Simulation summary

| compound | symmetry | case | functional | remark | result | experimental value |
|---|---|---|---|---|---|---|
| monoclinic GeSnSiN4 | #8 | - | PBE | doubtful | hole eff. mass (directional harmonic avg.) 0.974 m_0 | - |
| trigonal In3AlB2N6 | #157 | - | TPSS | - | hole eff. mass (directional harmonic avg.) 0.305 m_0 | - |
| rhombohedral Ga5PAs4 | #160 | - | LDA | - | hole eff. mass (directional harmonic avg.) 0.076 m_0 | - |
| orthorhombic TiSnGe4Si2O16 | #25 | - | PBEsol | - | hole eff. mass (directional harmonic avg.) 1.384 m_0; mixing enthalpy with respect to Pmmn SnGe2SiO8 and Pmmn TiGe2SiO8 2.548 meV atom⁻¹ | - |
| Mg2Zn2SSeTe2 | Pm | - | GLLB-SC | doubtful | hole eff. mass (directional harmonic avg.) 0.519 m_0 | - |
| monoclinic LaYTa2O8 | #5 | - | PBEsol | - | hole eff. mass (directional harmonic avg.) 2.076 m_0 | - |
| Sn2SSe | Pmc21 | sheet, 3 layers | rev-vdW-DF2 | - | hole eff. mass (directional harmonic avg.) 0.307 m_0 | - |
| HfPtSSe3 | Cm | - | PBEsol | doubtful: the gap is so narrow that the bands may be inverted | hole eff. mass (directional harmonic avg.) 0.530 m_0 | - |
| HgSbS3 | - | 2D form | GLLB-SC | - | hole eff. mass (directional harmonic avg.) 1.032 m_0 | - |
| monoclinic CsRbNa2H4O4 | #8 | - | PBE | doubtful | hole eff. mass (directional harmonic avg.) 1.855 m_0 | - |
| In6AlGaP8 | Pm | - | PBEsol | - | hole eff. mass (directional harmonic avg.) 0.161 m_0; mixing enthalpy with respect to R3m In3AlP4 and R3m In3GaP4 0.436 meV atom⁻¹ | - |
| monoclinic WMoTe4 | #8 | 2D form, thickness 1 layer | rev-vdW-DF2 | - | hole eff. mass (directional harmonic avg.) 0.553 m_0 | - |
| defect chalcopyrite zinc selenogallate | #82 | - | PBE | - | hole eff. mass (directional harmonic avg.) 0.299 m_0 | - |
| orthorhombic Mg6SbPAs2 | #42 | - | PBEsol | doubtful | hole eff. mass (directional harmonic avg.) 0.537 m_0 | - |
| monoclinic Bi2InSbS2Te4 | #6 | 2D form, 3 monolayers | PBE+D3(BJ) | - | hole eff. mass (directional harmonic avg.) 0.342 m_0 | - |
| hexagonal perovskite rubidium nickel trichloride | - | - | PBEsol | doubtful | hole eff. mass (directional harmonic avg.) 1.444 m_0 | - |
| alpha-quartz GeO2 | P3221 | - | PBEsol | doubtful | hole eff. mass (directional harmonic avg.) 5.216 m_0 | - |
| triclinic Ti3GeN4O2 | #1 | - | PBEsol | doubtful | hole eff. mass (directional harmonic avg.) 1.830 m_0 | - |
| tetragonal Cd5S3Te2 | #119 | - | PBE | doubtful | hole eff. mass (directional harmonic avg.) 0.185 m_0 | - |
| 3R-MoSe2 | R3m | - | rev-vdW-DF2 | - | hole eff. mass (directional harmonic avg.) 0.836 m_0 | MoSe2 (phase not stated): hole mass = 0.75 m_e (monolayer, spin-resolved, heavier of two spin-split valence bands) |
| hexagonal InGaSe2 | #186 | - | GLLB-SC | - | hole eff. mass (directional harmonic avg.) 0.212 m_0 | - |
| cubic Na6AgAuO2 | #225 | - | PBEsol | - | hole eff. mass (directional harmonic avg.) 0.415 m_0; Voigt–Reuss–Hill shear modulus 20.43 GPa; Young's modulus (Voigt–Reuss–Hill average) 50.71 GPa; frequency of the highest optical mode at Γ in the computed cell 355.6 1/cm; mixing enthalpy with respect to Pm-3m Na3AuO and Pm-3m Na3AgO -0.017 meV atom⁻¹ | - |
| monoclinic ZrGeSi4N8 | #6 | - | PBE | - | hole eff. mass (directional harmonic avg.) 1.230 m_0 | - |
| Sr3ZrHfTiO9 | Amm2 | - | r2SCAN | - | hole eff. mass (directional harmonic avg.) 1.426 m_0 | - |
| orthorhombic KRbSr2Cl6 | #65 | - | LDA | doubtful | hole eff. mass (directional harmonic avg.) 1.681 m_0 | - |
| W2MoTe2S2Se2 | - | sheet | PBEsol | doubtful | hole eff. mass (directional harmonic avg.) 0.509 m_0 | - |
| triclinic MgZnH4Se2O10 | #2 | - | PBE | doubtful | hole eff. mass (directional harmonic avg.) 2.686 m_0 | - |
| zirconium trisulphide | - | 2D form | r2SCAN | doubtful | hole eff. mass (directional harmonic avg.) 0.634 m_0 | - |